DFT results

We ran PBEsol on a neutral Br vacancy defect (Vac_{Br}) (site 1 of 2) in Rb₄AuBr₃ [Cmmm, #65] (32-atom simulation cell, with respect to the elemental phases) and found that its formation enthalpy is 3.97 eV.